{"formula": "transition state in the aqueous oxidation of the Ge-H bond of Ge(SiH3)3-H (a cluster model of SiGe) by peracetic acid with HF", "case": "3 further explicit waters, etchant at 1 mol/L, its parts already together, one-step oxidation; at this point: Ge-O forms, H-O forms, Ge-H breaks and O-O breaks", "xc": "ωB97M-V/SMD//B3LYP-D4", "remark": "probably too high, as this functional overestimates saddles with a long O-O bond", "Ge–H(leaving group) Wiberg bond index": 0.68, "partial charge on the central Ge from IAO population analysis [e]": -0.09, "leaving H atom charge (IAO) [e]": 0.03, "Ge-O Wiberg bond order (forming bond)": 0.11}